Calculated properties

Compound	Space group	System	Theory	Remark	Result
Si	Fd3̄m	H_i at the 30° Shockley partial, Burgers vector 1/6⟨112⟩, line along ⟨110⟩, glide plane (111), core structure: glide set, with its core atoms paired along the line, one defect per 15.4 Å of line	HSE06 on r2SCAN geometries	the same calculation in r2SCAN missed its lab check	defect–dislocation interaction energy at defect charge q = +1, with attraction counted as positive 0.58 eV; defect–dislocation interaction energy at defect charge q = -1, with attraction counted as positive 0.64 eV
SiC	P63mc	Ti on Si's site at the C core of the Frank partial of vacancy type, 4H polytype, Burgers vector 1/4[0001], line along ⟨11-20⟩, fault plane (0001), lowest core structure found, one defect per 12.3 Å of line	HSE06 on r2SCAN geometries	the same calculation in r2SCAN missed its lab check in Si	defect–dislocation interaction energy at defect charge q = 0, with attraction counted as positive 1.75 eV
Cu	Fm3̄m	interstitial fluorine atom at the 1/2⟨110⟩ edge dislocation, dislocation with b = 1/2⟨110⟩ lying along ⟨112⟩ in the (111) slip plane, defect–image distance 8.7 Å along the line	RPBE on PBEsol geometries	the same calculation in r2SCAN missed its lab check	Eb to the dislocation, positive if attractive 0.98 eV
Ir	Fm3̄m	Ir-site Os impurity at the edge dislocation (b = 1/2⟨110⟩), dislocation with b = 1/2⟨110⟩ lying along ⟨112⟩ in the (111) slip plane, defect–image distance 9.4 Å along the line	r2SCAN on PBEsol geometries	this method missed its lab check in other metals	Eb to the dislocation, positive if attractive 0.05 eV
W	Im3̄m	interstitial helium atom at the 1/2⟨111⟩ edge dislocation, dislocation with b = 1/2⟨111⟩ lying along ⟨112⟩ in the (110) slip plane, defect–image distance 7.7 Å along the line	RPBE on PBEsol geometries	the same calculation in r2SCAN missed its lab check	Eb to the dislocation, positive if attractive 3.14 eV
Mo	Im3̄m	Au solute substituting for Mo at the 71° mixed dislocation with Burgers vector 1/2⟨111⟩, dislocation with b = 1/2⟨111⟩ lying along ⟨111⟩ in the (110) slip plane, defect–image distance 8.1 Å along the line	RPBE on PBEsol geometries	the same calculation in r2SCAN missed its lab check in other metals	Eb to the dislocation, positive if attractive 1.02 eV
Rh	Fm-3m	interstitial C at the 1/2⟨110⟩ edge dislocation, Burgers vector 1/2⟨110⟩, line along ⟨112⟩, glide plane (111), one defect per 9.3 Å of line	GGA-PBEsol	the same calculation in r2SCAN missed its lab check in other metals	Eb to the dislocation, positive if attractive 0.75 eV
Ge	Fd3̄m	B substituting for Ge at the Lomer dislocation, Burgers vector 1/2⟨110⟩, line along ⟨110⟩, glide plane (001), core structure: 5/7 ring, one defect per 16.1 Å of line	HSE06 on r2SCAN geometries	the same calculation in r2SCAN missed its lab check in Si; an electronic state is unsure; the crystal between the cell's cores is strongly sheared	defect–dislocation interaction energy at defect charge q = -1, with attraction counted as positive 0.76 eV
GaAs	F4̄3m	interstitial zinc at the 90° Shockley partial with an arsenic core, Burgers vector 1/6⟨112⟩, line along ⟨110⟩, glide plane (111), core structure: glide set, with the double-period reconstruction, one defect per 16.0 Å of line	HSE06 on r2SCAN geometries	the same calculation in r2SCAN missed its lab check in Si; the core shifts or is rebuilt, so it depends on the defects' spacing; includes the potential of a charged line, which depends on the cell	defect–dislocation binding energy at midgap EF, q = -2 at the core and q = +2 in the bulk, positive for attraction 2.02 eV
GaN	P6₃mc	substitutional Sn on the Ga site at a pure-screw threading dislocation (b = c), [0001] Burgers vector, [0001] line, energetically preferred core among those found, defect–defect distance along the line 10.4 Å	HSE06 on r2SCAN geometries	the same calculation in r2SCAN missed its lab check in Si	binding energy to the dislocation (positive = attractive) at a Fermi level 1.36 eV above the VBM 0.50 eV; binding energy to the dislocation (positive = attractive) at a Fermi level 3.07 eV above the VBM 1.65 eV
Co	P6₃/mmc	Sc_Co at a basal <a>-type edge dislocation, Burgers vector b = 1/3⟨11-20⟩, dislocation line ∥ ⟨1-100⟩, glide plane (0001), defect spacing along the line 8.7 Å	r2SCAN on RPBE geometries	this method missed its lab check in other metals; this method wrongly puts fcc cobalt below hcp	Eb to the dislocation, positive if attractive 0.68 eV
Ta	Im-3m	Sn on Ta's site at the 1/2⟨111⟩ edge dislocation, Burgers vector 1/2⟨111⟩, line along ⟨112⟩, glide plane (110), one defect per 8.0 Å of line	GGA-PBEsol	the same calculation in r2SCAN missed its lab check	Eb to the dislocation, positive if attractive 0.20 eV
Ru	P6₃/mmc	Cu_Ru at a basal <a>-type edge dislocation, Burgers vector b = 1/3⟨11-20⟩, dislocation line ∥ ⟨1-100⟩, glide plane (0001), defect spacing along the line 9.3 Å	RPBE on PBEsol geometries	the same calculation in r2SCAN missed its lab check in other metals	Eb to the dislocation, positive if attractive 0.81 eV
Al	Fm3̄m	Al-site Ar impurity at the edge dislocation (b = 1/2⟨110⟩), dislocation with b = 1/2⟨110⟩ lying along ⟨112⟩ in the (111) slip plane, defect–image distance 9.8 Å along the line	r2SCAN on PBEsol geometries	this method missed its lab check	Eb to the dislocation, positive if attractive 1.56 eV
InP	F4̄3m	C_In at the P core of the 30° Shockley partial dislocation, Burgers vector 1/6⟨112⟩, line along ⟨110⟩, glide plane (111), core structure: glide set, with its core atoms paired along the line, one defect per 16.7 Å of line	HSE06 on r2SCAN geometries	the same calculation in r2SCAN missed its lab check in Si	defect–dislocation binding energy at midgap EF, q = 0 at the core and q = +1 in the bulk, positive for attraction 0.92 eV; defect–dislocation interaction energy at defect charge q = +1, with attraction counted as positive 0.55 eV; defect–dislocation interaction energy at defect charge q = 0, with attraction counted as positive 1.31 eV; defect–dislocation interaction energy at defect charge q = -1, with attraction counted as positive 1.66 eV
Au	Fm-3m	Mn on Au's site at the 1/2⟨110⟩ 60° dislocation, Burgers vector 1/2⟨110⟩, line along ⟨110⟩, glide plane (111), one defect per 8.7 Å of line	r2SCAN on PBEsol geometries	this method missed its lab check in other metals; only the best place tried, as it's hardly bound or is repelled	Eb to the dislocation, positive if attractive 0.00 eV
AlN	P6₃mc	substitutional Ga on the Al site at a pure-screw threading dislocation (b = c), [0001] Burgers vector, [0001] line, energetically preferred core among those found, defect–defect distance along the line 10.0 Å	r²SCAN	this method missed its lab check in Si	defect–dislocation interaction energy at defect charge q = 0, with attraction counted as positive 0.29 eV